formula	space group	system	functional	remark	result
a-In–Ga–Zn–O with cation ratio In:Ga:Zn = 2:1:2	-	Zn atom (bonded to 5 O; 3.61 Å from the defect) at an O vacancy (charge 0; the missing O was bonded to 1 In, 1 Ga and 2 Zn; nearest metals Zn at 1.5 Å, Ga at 1.7 Å, In at 1.9 Å, Zn at 2.6 Å and Zn at 3.6 Å)	r2SCAN	such values missed their lab check; a learned potential made the glass	⁶⁷Zn quadrupolar coupling constant C_Q 15.1 MHz; asymmetry parameter η of the electric field gradient tensor 0.42
4H-SiC	P63mc	Li on Si's site, on the 2a site with 4 C neighbours at a mean 1.88 Å, in the growth that favours it most, with chemical potentials relative to the elements of -0.17 eV for Li and -0.58 eV for Si	r2SCAN with HSE06 band edges	not checked against measurements	ΔE_f(q = 0) with the Fermi energy at the VBM 5.07 eV; ΔE_f(q = -1) with the Fermi energy at the VBM 6.36 eV; ΔE_f(q = -2) with the Fermi energy at the VBM 8.10 eV; defect formation energy with E_F halfway between the VBM and CBM 4.79 eV
Si dangling bond (backed by two Si and one O) with added CH3 near the interface of HfO2/SiO2 on Si(001)	-	interface 1 (SiO₂ on the upper Si(001) face), 0.6 Å into the Si	HSE06	one site in one model; the site was built around H, so may be tight; a lower structure may be missing; not checked against measurements	BE relative to a free CH₃ radical (positive = bound), charge state 0 initial and final 2.74 eV; binding energy (positive if bound) relative to a free CH3 radical (Fermi level at the VBM of Si) 2.34 eV; binding energy (positive if bound) relative to a free CH3 radical (Fermi level at mid-gap of Si) 2.74 eV; binding energy (positive if bound) relative to a free CH3 radical (Fermi level at the CBM of Si) 2.74 eV
non-polar orthorhombic (Pbcn) HfO2 with Mg on 3.12% of the cation sites and compensating vacancies on 1.56% of the O sites	-	stress-free, one quasi-random Hf31MgO63 cell	r2SCAN+rVV10	not checked against measurements	energy relative to the polar o-phase (Pca2_1) 78.8 meV per formula unit
V_OH defect (one H inside an O vacancy) in a-In-Ga-Zn-O with In:Ga:Zn = 3:2:1	-	-	HSE06 (relaxed in HSE06)	a learned potential made the glass; not checked against measurements	site-to-site variation (standard deviation) of the reaction energy per H, vacancy (q = 0) filled from H₂ gas to give the filled vacancy (q = +1), Fermi level at CBM 0.37 eV; site-to-site variation (standard deviation) of the reaction energy per H, vacancy (q = +2) filled from H₂ gas to give the filled vacancy (q = +1), Fermi level at CBM 0.31 eV
the gas-phase reaction Ti(NH2)(NMe2)3 → Ti(NH2)(NMe2)2 + NMe2	-	-	ωB97M(2)//PBE0-D3(BJ)	not checked against measurements	bond dissociation enthalpy at 298 K 335.3 kJ mol⁻¹
amorphous InGaZnO4 of low density (5.53 g/cm³)	-	O atom (bonded to 1 In and 2 Zn; 2.68 Å from the defect) at interstitial H (charge +1; as a hydroxyl; nearest metals Zn at 2.4 Å, Zn at 2.4 Å, Zn at 2.4 Å, Ga at 2.4 Å and In at 2.7 Å)	HSE06 on r2SCAN geometries	such values missed their lab check; a learned potential made the glass	C_Q(¹⁷O) 5.76 MHz
Sc-doped wurtzite Zn₀.₆₇Mg₀.₃₃O with Sc on 4.17% of cation sites and charge-compensating vacancies on 2.08% of cation sites	-	0 GPa, Zn₂₉Mg₁₆Sc₂O₄₈ quasirandom supercell, single configuration	r2SCAN	not checked against measurements	static dielectric constant in the c-plane, strain-clamped 7.32; κ_33 (static, fixed strain) 10.32
gas-phase reaction Sc(MeCp)3 → Sc(cyclo[C(CH2)CHCHCHCH])(MeCp) + cyclo[C(CH3)CHCH2CHCH]	-	-	transition-state theory on r2SCAN-D4//PBE0-D3(BJ) with Lindemann falloff	the same calculation in ωB97M-V missed its lab check on main-group rates; the saddle lies below the separated products; a bond opens before this saddle, over an unknown barrier	log10 of the upper limit to the rate constant in s⁻¹ at 300 °C in 100 Pa of N₂ -1.7
decomposition of adsorbed Ti(NH₃)I₃ to adsorbed TiI₃ and adsorbed NH₃ on N/Ti-terminated TiN(100)	-	-	r2SCAN+rVV10//rev-vdW-DF2	the same calculation in rev-vdW-DF2 missed its lab check; the saddle has no imaginary mode on a rigid slab	E_a from the adsorbed reactant 0.46 eV
isolated slab with 6 metal-atom layers built from bulk ferroelectric Pca21 HfO₂ in the (001) orientation	-	polar axis along c, under +1.5% biaxial strain, clean surfaces labeled by the as-cut polarization	HSE06 on r2SCAN+rVV10 geometries	not checked against measurements; the film left that phase as it relaxed, and what it became depends on the search	slab excess energy over the equally strained bulk, divided by the combined area of both faces 1.399 J/m²; energy difference ΔE relative to the undeformed monoclinic (P21/c) bulk crystal 485.2 meV per cation; E_vac at the face with positive polarisation charge referenced to E_vac at the face with negative polarisation charge 0.00 eV
the reaction OSiO* → SiO* + O* on Si-terminated tetragonal WSi2(112)	-	-	rev-vdW-DF2	not checked against measurements; the surface itself rearranges	reaction energy relative to isolated adsorbed species, without coadsorbate interactions 0.66 eV
Br adatom on free-standing monolayer h-BN	-	-	rev-vdW-DF2	its spin or shape changed in this method; such values missed their lab check	(1+/0) defect level above the top of the valence band -0.82 eV; position of the +1/0 defect transition level relative to E_vac -6.80 eV
single Cd adatom on freestanding graphene with a four-atom hole (one C and its three neighbours) passivated by one H per rim atom (6 rim atoms)	-	-	rev-vdW-DF2 on r2SCAN+rVV10 geometries	the same calculation in r2SCAN+rVV10 missed its lab check	maximum binding energy over all sites, relative to the free atom (positive = bound) 0.17 eV; penetration transition-state energy vs. free atom 2.34 eV; energy at the most stable site relative to an adatom on the pristine sheet -0.03 eV; saddle-point energy for permeation through the sheet, relative to an adatom on the pristine sheet 2.48 eV
amorphous In-Ga-Zn oxide (In:Ga:Zn = 5:1:6)	-	O atom (neighbours Ga at 1.86 Å (which has 4 O), Zn at 1.96 Å (4 O), In at 2.15 Å (5 O), Zn at 2.29 Å (4 O); 2.83 Å from the defect) at an O vacancy (charge +2; the missing O was bonded to 1 In, 1 Ga and 2 Zn; nearest metals In at 2.2 Å, Zn at 2.6 Å, Zn at 2.8 Å, Ga at 2.9 Å and Zn at 3.0 Å), 1 eV broadening, energy scale calibrated to ZnO's measured peak	r2SCAN with a full core hole	not checked against measurements; a learned potential made the glass; the structure isn't a minimum in HSE06	O K-edge XAS peak cross-section (1st of 3 peaks) 0.95 Mb; absolute height of the 2nd of 3 peaks in the oxygen K-edge absorption spectrum 1.02 Mb; O K-edge absorption cross section at the 3rd of 3 peaks 0.46 Mb
tetragonal (P42/nmc) ZrO₂:La with La at a cation-site fraction of 6.25% and compensating V_O at an O-site fraction of 1.56%	-	lattice-matched to the polar phase's (001) plane under 0% biaxial strain, own minimum-energy orientation, cation disorder from a single Zr₃₀La₂O₆₃ SQS	PBEsol	not checked against measurements	⟨ε_∞⟩ 5.48
MgO	-	oxygen divacancy (Vac_O–Vac_O), charge +1, spin 1/2, about D2h symmetry, nucleus: O with 6 Mg at 2.09 to 2.12 Å, 3.7 Å from the atom with the most spin, mean of 4 alike	PBEsol on HSE06 geometries	-	isotropic ¹⁷O hyperfine constant A_iso 5.54 MHz; axial component of the ¹⁷O hyperfine tensor, (A∥ − A_iso)/2 -1.68 MHz; eQV_zz/h at the ¹⁷O nucleus 0.16 MHz; spin-up minus spin-down electron count in the atom's Voronoi cell 0.006 electrons
gaseous [VCl4]2	-	-	ωB97M-V//PBE0-D3(BJ)	spin-contaminated; a ground state's spin is unsure	ground-state spin multiplicity, M = 2S + 1 1
Ru(hfac)2(CO) adsorbed on Ru(0001)	-	hfac: hexafluoroacetylacetonate	r2SCAN+rVV10//rev-vdW-DF2	the same calculation in rev-vdW-DF2 missed its lab check	formation energy relative to Ru(s), CH₄(g), H₂O(g), HF(g) and H₂(g) 17.95 eV
reaction of OH⁻(aq) with the low-k SiOCH model cluster Si(OSiH₃)₂(CH₃)-OSiH₃ that cleaves the Si–O bond	-	3 extra explicit H2O, [etchant] = 1 M, associative pathway	r2SCAN-D4/SMD//B3LYP-D4	this method missed its lab check	overall free-energy barrier ΔG‡ (25 °C, largest climb from the reactants or any earlier minimum) 55.1 kJ mol⁻¹; log10 of the per-bond transition state theory rate in s⁻¹ at 25 °C in 1 M etchant 3.1
O-covered Mo(110) (0.50 ML, threefold sites, 2×1)	-	C atom (bonded to 3 H and C) of intact adsorbed acetic acid, adsorbed at a surface density of 0.89 × 10¹⁴ per cm²	r2SCAN+rVV10	-	min. C-H bond distance 1.09 Å; maximum C–H bond length 1.10 Å; interatomic distance between bonded C atoms 1.48 Å; height above the topmost non-hydrogen atom of the adsorbate-free surface 2.8 Å
breakdown of Ir(CH₂CHCH₂)(CH₂CHCH) already adsorbed on iridium (111) into Ir(CH₂CHCH₂)* and CH₂CHCH*	-	-	r2SCAN+rVV10//rev-vdW-DF2	the same calculation in rev-vdW-DF2 missed its lab check	E_a from the adsorbed reactant 0.56 eV
thermally driven ALD of Rh on rhodium (111) by successive doses of (1,5-cyclooctadiene)(2,4-pentanedionato)rhodium, CH₃CH₂I and H₂	-	doses: 10 Pa for 2 s then 100 Pa for 10 s then 100 Pa for 10 s, with 5 s purges, acac: acetylacetonate, cod: 1,5-cyclooctadiene	a mean-field microkinetic model on rev-vdW-DF2 (worse than guessing on published processes)	this model missed its lab check; the model has no sink for the precursor's carbon, so any that stays limits growth; no growth of Rh, with solid C favoured; that may be false, as this functional puts deposition too far uphill; not yet steady	net growth per cycle (GPC) of Rh at 200 °C 0.0063 atoms/nm²
α-quartz SiO₂	P3₂21, No. 154	oxygen vacancy defect, N↑ − N↓ equivalent to 0 μB at q = +2 and 1 μB at q = +1	HISS	one charge is never the lowest (negative U); the carrier changes its orbital on the way; one vibration describes it poorly; from an extrapolated curve; such barriers missed their lab check, and real ones can be far lower	E_b,n (classical, CC diagram, q = +2 before capture) 0.28 eV